Calculated properties

* Sr4SiGeF16 (space group C2/m): HSE06 energy of mixing from Sr2SiF8 and Sr2GeF8 in the C2/m structure 1.143 meV/atom